crystal & space group & system & functional & result & expt. \\
\hline
RuCo2GeSi2 & Amm2 & +2% uniaxial strain along [001] & PBEsol+DMFT & largest screened d-shell local moment in the paramagnetic phase 0.313 μ_B; max. d-shell μ$_{inst}$ 1.398 μ_B; mass enhancement m*/m 1.449 & - \\
In2B2Al3As7 & R3m & - & DFT-PBEsol & heat of formation -0.01 eV/atom & - \\
CaSeO3 & P21/c & - & hybrid DFT (HSE06) & computed minimum vertical band gap 6.011 eV & - \\
AlPb2TaO6 & I4/m & on the lattice of ScPb2TaO6 & DFT-PBEsol & mean nearest-neighbour (NN) spacing 2.173 Å; average nearest-neighbor distance at the 6-coordinate Al site 2.009 Å & - \\
U$_{2}$N$_{2}$Te & I4/mmm & +1.8% [100]/[001] shear strain & DFT (r2SCAN) & density of states within about 0.2 eV of the Fermi energy 0.520 states/eV per atom; spin polarisation near the Fermi level 100 %; largest local magnetic moment (spin contribution) 1.973 μ_B & - \\
PtCu & Pmmn & - & DFT (r2SCAN) & unit-cell parameter a 2.751 Å; b 4.553 Å; lattice constant c 4.406 Å; ρ 15.57 g/cm^3; mean nearest-neighbour (NN) spacing 2.590 Å; minimum nearest-neighbour distance for Pt 2.590 Å & PtCu (rhombohedral mineral, R-3m): density = 15.63 g/cm³ (calculated from X-ray cell) \\
CrPt2Ga & P4/mmm & - & DFT (r2SCAN) & v$_{t}$ (polycrystal) 2.421 km/s; elastic Debye temperature θ$_{D}$ 328.5 K & - \\
YAlCl$_{6}$ & C2 & biaxial ε$_{∥}$ = +2%, (001) plane & rev-vdW-DF2 & energy difference ΔE with respect to the unstrained lattice 2.984 meV/atom; ⟨σ$_{∥}$⟩ (tension positive) 1.144 GPa & - \\